Relaxed structures from a DFT study of interstitial H at the C core of the 90° Shockley partial in SiC (F-43m)

They can include metastable forms and reference structures, such as a clean host or a free molecule. Learned potentials proposed many of the starting structures, and made any amorphous part.

The defect in the dipole's cell (C288HSi288, charge +1), relaxed in r2SCAN:
577
Lattice="15.0888 -15.1411 0.0158 16.9147 15.1411 -0.0209 0 0 12.3218" pbc="T T T"
Si 13.838 -9.778 0.008
C 8.441 -7.885 0.015
C 13.824 -7.883 0.006
Si 15.609 -7.255 0.007
C 15.646 -5.362 0.007
C 20.93 -5.377 0.008
Si 22.704 -4.791 0.023
Si 6.601 -4.694 0.01
Si 17.431 -4.737 0.006
C 22.759 -2.892 0.031
C 27.851 -2.919 0.003
C 6.525 -2.804 0.005
C 12.195 -2.824 0.002
C 17.537 -2.842 0.006
Si 2.876 -2.195 0.009
Si 14.03 -2.199 0.004
Si 19.329 -2.237 0.004
C 2.616 -0.308 0.031
C 14.29 -0.314 0.006
Si 0.813 0.322 0.002
Si 6.05 0.361 0.016
C 16.272 2.212 0.003
C 21.649 2.179 0.003
C 27.266 2.156 0
Si 12.82 2.898 0.002
Si 18.064 2.852 0.001
C 18.149 4.736 0.005
C 23.542 4.672 0.027
C 12.866 4.763 0.006
Si 25.352 5.33 0.002
Si 14.626 5.379 0.004
Si 19.942 5.364 0.005
C 9.341 7.241 -0.003
C 14.636 7.255 0.005
C 19.965 7.256 0.002
Si 11.106 7.848 0.018
Si 16.399 7.89 0
Si 21.756 7.889 0.005
C 11.085 9.711 0.044
C 16.364 9.775 -0.006
C 21.731 9.789 -0.005
Si 12.832 10.352 0.002
Si 18.128 10.411 -0.009
C 18.032 12.299 -0.018
Si 10.911 0.5 0.139
Si 23.552 2.751 0.069
Si 24.534 -2.334 0.162
Si 21.238 0.4 0.224
C 25.04 -0.507 0.578
Si 8.811 0.504 1.167
C 26.585 -0.496 1.304
C 9.41 -2.733 1.449
C 13.053 -12.935 1.543
Si 14.816 -12.295 1.548
C 14.738 -10.405 1.547
C 20.031 -10.366 1.531
Si 16.507 -9.772 1.547
C 11.13 -7.887 1.546
C 16.492 -7.884 1.546
C 21.777 -7.881 1.538
Si 12.931 -7.254 1.548
Si 18.262 -7.253 1.545
Si 23.548 -7.297 1.549
C 12.967 -5.353 1.548
C 18.292 -5.368 1.546
C 7.55 -5.298 1.546
Si 20.066 -4.761 1.55
Si 9.368 -4.661 1.508
Si 14.771 -4.731 1.548
C 20.145 -2.868 1.547
Si 26.97 -2.331 1.547
Si 11.336 -2.153 1.528
Si 16.687 -2.209 1.547
C 22.152 -0.384 1.528
C 16.908 -0.317 1.54
Si 30.181 0.312 1.507
C 3.26 2.229 1.532
C 13.644 2.218 1.544
C 18.941 2.207 1.546
C 8.447 2.318 1.466
Si 26.277 2.731 1.548
Si 4.982 2.904 1.516
Si 10.198 2.945 1.526
Si 15.417 2.852 1.546
C 15.493 4.737 1.545
C 26.242 4.666 1.537
C 10.219 4.794 1.539
Si 6.697 5.401 1.508
Si 11.988 5.378 1.545
Si 17.269 5.374 1.545
C 17.29 7.261 1.541
C 22.667 7.252 1.548
Si 13.748 7.871 1.546
Si 19.069 7.896 1.541
C 13.717 9.748 1.545
C 19.041 9.789 1.534
Si 15.465 10.395 1.534
Si 20.822 10.433 1.534
C 15.374 12.28 1.52
Si 17.113 12.931 1.521
C 16.891 14.822 1.516
Si 11.133 -9.803 1.55
Si 7.546 -7.229 1.558
C 23.545 -5.446 1.558
Si 25.297 -4.844 1.621
C 3.826 -2.813 1.554
C 14.876 -2.837 1.551
Si 21.915 -2.29 1.56
Si 5.611 -2.144 1.567
C 5.337 -0.257 1.613
C 11.754 -0.301 1.591
Si 3.482 0.344 1.562
Si 13.494 0.328 1.562
Si 18.694 0.325 1.555
Si 20.761 2.849 1.581
C 20.838 4.728 1.551
Si 22.655 5.334 1.569
C 11.99 7.241 1.555
C 25.268 -2.999 1.706
C 24.378 2.105 1.656
Si 23.929 0.24 1.863
C 9.091 -0.278 2.894
Si 8.601 -2.104 3.022
C 29.282 -0.336 3.004
Si 27.41 0.265 2.953
Si 7.577 2.946 3.015
C 7.579 4.801 3.043
Si 14.47 12.916 3.05
C 15.715 -12.926 3.087
Si 17.465 -12.286 3.091
C 12.051 -10.422 3.087
C 17.395 -10.402 3.087
Si 13.836 -9.782 3.087
Si 19.15 -9.761 3.081
C 8.442 -7.884 3.095
C 13.824 -7.887 3.086
C 19.132 -7.888 3.084
Si 15.608 -7.257 3.086
Si 20.896 -7.277 3.081
Si 10.238 -7.23 3.083
C 15.646 -5.366 3.086
C 20.905 -5.416 3.087
C 10.257 -5.303 3.071
Si 22.672 -4.851 3.091
Si 12.081 -4.705 3.088
Si 17.43 -4.738 3.087
Si 6.653 -4.636 3.093
C 22.678 -3.02 3.087
C 27.853 -2.904 3.093
C 12.164 -2.806 3.098
C 17.532 -2.847 3.086
C 6.647 -2.669 3.091
Si 2.869 -2.197 3.087
Si 14.019 -2.192 3.095
Si 19.318 -2.227 3.089
C 2.625 -0.307 3.086
C 14.286 -0.308 3.118
C 19.533 -0.332 3.075
Si 0.826 0.323 3.068
Si 10.861 0.345 3.093
Si 16.082 0.327 3.103
Si 21.323 0.28 3.074
C 11.013 2.236 3.061
C 16.275 2.214 3.087
C 21.648 2.164 3.11
C 27.244 2.163 3.059
C 5.821 2.352 3.068
Si 29.037 2.82 3.057
Si 12.785 2.853 3.079
Si 18.068 2.853 3.093
C 12.845 4.733 3.084
C 18.153 4.742 3.085
C 23.544 4.682 3.128
Si 25.354 5.331 3.086
Si 9.342 5.397 3.074
Si 14.615 5.363 3.084
Si 19.947 5.374 3.094
C 14.63 7.244 3.084
C 9.339 7.251 3.081
C 19.975 7.271 3.082
Si 11.109 7.843 3.1
Si 16.395 7.885 3.081
Si 21.771 7.909 3.085
C 11.095 9.696 3.124
C 16.362 9.771 3.074
C 21.763 9.83 3.074
Si 12.831 10.356 3.089
Si 18.125 10.409 3.072
C 18.028 12.296 3.062
Si 6.014 0.501 3.215
Si 23.534 2.764 3.189
Si 24.364 -2.354 3.256
C 23.85 -0.515 3.715
Si 8.105 0.51 4.251
C 22.316 -0.505 4.411
C 26.744 -0.382 4.533
C 13.039 -12.938 4.618
Si 14.81 -12.3 4.625
C 14.735 -10.409 4.628
C 20.029 -10.363 4.631
Si 11.152 -9.779 4.628
Si 16.505 -9.775 4.627
C 11.141 -7.873 4.622
C 16.489 -7.887 4.627
C 21.779 -7.88 4.622
Si 18.259 -7.256 4.624
Si 23.548 -7.288 4.636
Si 7.545 -7.229 4.636
Si 12.936 -7.248 4.625
C 12.973 -5.352 4.623
C 18.289 -5.375 4.626
C 23.548 -5.431 4.641
C 7.55 -5.301 4.632
Si 20.062 -4.77 4.626
Si 9.365 -4.663 4.623
Si 14.775 -4.731 4.626
C 20.139 -2.891 4.625
C 3.808 -2.831 4.622
C 14.884 -2.841 4.628
C 9.403 -2.735 4.62
Si 21.911 -2.334 4.613
Si 26.968 -2.275 4.621
Si 16.693 -2.205 4.628
Si 5.576 -2.145 4.628
C 16.931 -0.317 4.63
Si 3.42 0.335 4.645
Si 18.726 0.32 4.623
Si 30.157 0.309 4.565
C 3.253 2.229 4.621
C 13.631 2.221 4.625
C 18.941 2.209 4.627
C 8.436 2.32 4.55
Si 15.413 2.85 4.626
Si 20.765 2.832 4.637
Si 26.343 2.809 4.632
Si 4.978 2.909 4.62
Si 10.191 2.9 4.599
C 15.49 4.736 4.625
C 20.835 4.727 4.632
C 26.279 4.712 4.619
C 10.215 4.765 4.609
Si 22.646 5.347 4.65
Si 6.698 5.398 4.594
Si 11.982 5.367 4.626
Si 17.268 5.371 4.626
C 11.989 7.232 4.635
C 17.288 7.259 4.622
C 22.664 7.261 4.629
Si 13.748 7.866 4.625
Si 19.067 7.893 4.622
C 13.72 9.74 4.622
C 19.037 9.783 4.613
Si 15.465 10.397 4.612
Si 20.816 10.423 4.613
C 15.373 12.286 4.596
Si 17.114 12.933 4.598
C 16.891 14.824 4.58
Si 25.306 -4.833 4.676
C 25.285 -2.979 4.725
Si 11.293 -2.155 4.654
C 5.164 -0.283 4.681
C 11.572 -0.27 4.698
Si 13.428 0.34 4.655
C 24.557 2.14 4.734
Si 25.003 0.256 4.933
C 7.825 -0.284 5.961
Si 21.513 0.265 6.045
Si 8.319 -2.137 6.094
C 19.634 -0.335 6.11
C 29.365 -0.34 6.12
Si 27.575 0.262 6.071
C 21.688 2.162 6.143
C 5.873 2.256 6.145
Si 7.586 2.933 6.103
C 7.578 4.789 6.129
Si 9.343 5.384 6.148
C 18.032 12.299 6.143
Si 14.477 12.907 6.136
C 15.709 -12.926 6.168
Si 17.458 -12.285 6.171
C 12.055 -10.414 6.169
C 17.395 -10.397 6.168
Si 13.838 -9.778 6.169
Si 19.148 -9.744 6.163
C 8.443 -7.88 6.176
C 13.824 -7.882 6.167
C 19.138 -7.869 6.164
Si 15.609 -7.255 6.167
Si 20.907 -7.257 6.162
Si 10.243 -7.239 6.164
C 15.647 -5.363 6.168
C 20.93 -5.381 6.168
C 10.273 -5.328 6.151
Si 22.705 -4.794 6.18
Si 6.602 -4.693 6.171
Si 12.091 -4.715 6.163
Si 17.433 -4.735 6.166
C 22.762 -2.906 6.178
C 27.853 -2.92 6.156
C 6.525 -2.804 6.166
C 12.195 -2.823 6.164
C 17.541 -2.843 6.166
Si 2.876 -2.194 6.17
Si 14.032 -2.198 6.168
Si 19.337 -2.221 6.157
C 2.616 -0.308 6.191
C 14.292 -0.314 6.17
Si 0.813 0.322 6.162
Si 16.087 0.325 6.162
Si 6.05 0.361 6.177
C 16.274 2.213 6.166
C 27.269 2.157 6.159
C 11.068 2.345 6.155
Si 18.071 2.849 6.164
Si 23.546 2.763 6.219
Si 29.047 2.831 6.15
Si 12.819 2.898 6.164
C 18.15 4.737 6.167
C 23.549 4.685 6.186
C 12.865 4.764 6.168
Si 25.354 5.335 6.163
Si 14.625 5.379 6.166
Si 19.945 5.362 6.17
C 9.341 7.239 6.156
C 14.636 7.256 6.166
C 19.965 7.257 6.165
Si 11.107 7.845 6.176
Si 16.399 7.891 6.161
Si 21.756 7.891 6.167
C 11.088 9.706 6.198
C 16.364 9.776 6.155
C 21.731 9.79 6.156
Si 12.832 10.351 6.16
Si 18.128 10.412 6.153
Si 24.534 -2.333 6.313
Si 10.91 0.5 6.302
C 25.071 -0.511 6.726
Si 8.81 0.504 7.329
C 26.598 -0.5 7.462
C 9.411 -2.732 7.61
C 22.188 -0.379 7.625
C 8.446 2.318 7.628
C 13.052 -12.935 7.704
Si 14.816 -12.295 7.709
C 14.739 -10.405 7.709
C 20.03 -10.366 7.692
Si 11.134 -9.802 7.71
Si 16.507 -9.771 7.708
C 11.131 -7.886 7.707
C 16.493 -7.883 7.707
C 21.776 -7.882 7.7
Si 12.932 -7.253 7.709
Si 18.263 -7.251 7.706
Si 23.548 -7.3 7.709
Si 7.546 -7.229 7.719
C 23.548 -5.451 7.715
C 12.969 -5.352 7.709
C 18.295 -5.367 7.706
C 7.551 -5.297 7.708
Si 20.07 -4.754 7.707
Si 9.368 -4.66 7.669
Si 14.774 -4.729 7.709
C 20.157 -2.866 7.703
C 3.826 -2.813 7.715
C 14.882 -2.836 7.712
Si 21.934 -2.276 7.704
Si 26.978 -2.336 7.702
Si 11.337 -2.152 7.689
Si 16.698 -2.204 7.705
Si 5.611 -2.144 7.728
C 16.94 -0.316 7.696
Si 3.481 0.344 7.723
Si 13.495 0.329 7.724
Si 18.762 0.315 7.667
Si 30.179 0.312 7.666
C 3.26 2.229 7.693
C 13.644 2.22 7.705
C 18.958 2.202 7.697
Si 26.275 2.731 7.705
Si 20.789 2.814 7.696
Si 4.982 2.904 7.677
Si 10.197 2.945 7.687
Si 15.418 2.853 7.705
C 15.493 4.738 7.706
C 20.845 4.713 7.707
C 26.245 4.667 7.697
C 10.218 4.794 7.7
Si 22.654 5.333 7.726
Si 6.696 5.401 7.669
Si 11.987 5.379 7.706
Si 17.27 5.373 7.704
C 11.989 7.241 7.716
C 17.289 7.262 7.703
C 22.667 7.253 7.709
Si 13.748 7.872 7.707
Si 19.069 7.895 7.702
C 13.716 9.748 7.705
C 19.041 9.789 7.696
Si 15.465 10.396 7.694
Si 20.821 10.432 7.695
C 15.374 12.28 7.68
Si 17.112 12.931 7.681
C 16.89 14.822 7.676
Si 25.301 -4.854 7.773
C 25.282 -3.015 7.847
C 5.337 -0.257 7.774
C 11.754 -0.3 7.753
C 24.387 2.108 7.803
Si 23.956 0.232 7.974
C 9.09 -0.278 9.055
Si 21.357 0.288 9.134
Si 27.415 0.262 9.112
C 15.715 -12.926 9.248
C 12.05 -10.423 9.248
C 17.395 -10.401 9.248
Si 13.836 -9.782 9.248
Si 19.15 -9.76 9.242
C 13.825 -7.886 9.247
C 19.133 -7.886 9.245
Si 15.61 -7.256 9.247
Si 20.896 -7.274 9.242
Si 10.238 -7.23 9.244
C 15.649 -5.364 9.247
C 20.907 -5.412 9.247
C 10.258 -5.303 9.232
Si 22.676 -4.854 9.247
Si 12.082 -4.704 9.248
Si 17.435 -4.734 9.246
C 22.695 -3.025 9.238
C 17.544 -2.843 9.246
Si 2.868 -2.197 9.248
Si 19.334 -2.221 9.24
Si 8.6 -2.104 9.183
C 2.624 -0.307 9.247
C 19.568 -0.33 9.232
C 29.284 -0.337 9.165
Si 0.824 0.324 9.229
Si 16.097 0.326 9.249
C 11.013 2.236 9.222
C 16.281 2.213 9.243
C 27.242 2.16 9.22
C 5.821 2.352 9.229
Si 18.075 2.848 9.235
Si 29.035 2.819 9.218
Si 7.576 2.947 9.176
Si 12.785 2.854 9.239
C 12.845 4.734 9.246
C 18.156 4.738 9.242
C 7.579 4.802 9.204
Si 25.354 5.329 9.244
Si 9.342 5.397 9.235
Si 14.615 5.364 9.245
Si 19.952 5.364 9.244
C 14.629 7.245 9.246
C 9.339 7.251 9.243
C 19.976 7.266 9.242
Si 16.395 7.885 9.242
Si 21.771 7.907 9.245
C 16.36 9.771 9.236
C 21.763 9.828 9.236
Si 18.125 10.409 9.233
C 18.027 12.297 9.223
Si 14.471 12.915 9.211
Si 17.465 -12.286 9.252
C 8.442 -7.885 9.256
Si 6.653 -4.637 9.254
C 27.854 -2.906 9.254
C 12.166 -2.806 9.259
C 6.647 -2.67 9.252
Si 14.023 -2.191 9.253
C 14.295 -0.307 9.276
Si 10.861 0.346 9.254
C 21.657 2.162 9.267
Si 23.537 2.759 9.335
C 23.546 4.679 9.286
Si 11.109 7.843 9.261
C 11.094 9.695 9.285
Si 12.831 10.355 9.25
Si 24.399 -2.383 9.386
Si 6.013 0.501 9.376
C 23.955 -0.552 9.762
C 22.47 -0.551 10.385
Si 8.105 0.51 10.412
C 26.763 -0.385 10.703
Si 30.156 0.309 10.728
C 8.437 2.32 10.711
C 16.89 14.825 10.742
C 13.038 -12.939 10.78
Si 14.81 -12.3 10.787
C 14.735 -10.409 10.789
C 20.029 -10.362 10.792
Si 11.15 -9.783 10.789
Si 16.505 -9.773 10.788
C 11.139 -7.875 10.783
C 16.491 -7.885 10.788
C 21.779 -7.879 10.783
Si 18.262 -7.253 10.785
Si 23.548 -7.286 10.799
Si 7.544 -7.232 10.796
Si 12.936 -7.249 10.786
C 12.973 -5.352 10.784
C 18.293 -5.368 10.788
C 23.547 -5.427 10.805
C 7.55 -5.303 10.793
Si 20.068 -4.762 10.786
Si 25.308 -4.834 10.841
Si 9.365 -4.664 10.784
Si 14.776 -4.73 10.786
C 20.155 -2.868 10.789
C 3.808 -2.832 10.783
C 14.887 -2.84 10.787
C 9.403 -2.736 10.781
Si 21.944 -2.343 10.77
Si 26.973 -2.28 10.786
Si 11.294 -2.155 10.813
Si 16.697 -2.205 10.783
Si 5.576 -2.145 10.789
C 5.163 -0.283 10.842
C 16.937 -0.317 10.786
Si 3.419 0.335 10.806
Si 13.43 0.34 10.81
Si 18.723 0.33 10.756
C 3.253 2.229 10.782
C 13.633 2.221 10.784
C 18.937 2.209 10.784
Si 15.415 2.849 10.781
Si 20.751 2.829 10.777
Si 26.34 2.802 10.793
Si 4.978 2.909 10.781
Si 10.192 2.9 10.76
C 15.491 4.735 10.784
C 20.835 4.72 10.791
C 26.275 4.705 10.78
C 10.215 4.766 10.771
Si 22.646 5.34 10.806
Si 6.698 5.4 10.755
Si 11.982 5.368 10.788
Si 17.269 5.369 10.782
C 11.988 7.234 10.798
C 17.288 7.257 10.781
C 22.664 7.255 10.79
Si 13.748 7.866 10.787
Si 19.068 7.89 10.78
C 13.718 9.741 10.785
C 19.037 9.781 10.773
Si 15.464 10.397 10.774
Si 20.816 10.423 10.773
C 15.372 12.286 10.759
Si 17.113 12.932 10.76
C 25.287 -2.98 10.89
C 11.573 -0.27 10.857
C 24.543 2.12 10.893
Si 25.027 0.238 11.067
H 22.586 0.118 11.266
C 7.825 -0.285 12.122
Si 27.577 0.263 12.24
C 15.709 -12.926 12.329
Si 17.459 -12.285 12.332
C 12.054 -10.415 12.33
C 17.395 -10.396 12.329
Si 19.148 -9.743 12.324
C 19.138 -7.867 12.326
Si 20.907 -7.256 12.323
Si 10.241 -7.241 12.324
C 10.272 -5.33 12.312
Si 12.09 -4.716 12.324
Si 8.319 -2.138 12.254
C 19.566 -0.331 12.296
C 29.366 -0.34 12.286
Si 16.08 0.326 12.315
C 5.873 2.256 12.305
C 11.069 2.345 12.316
Si 29.047 2.831 12.312
Si 7.586 2.933 12.263
C 7.578 4.79 12.289
Si 9.344 5.385 12.309
Si 14.476 12.907 12.301
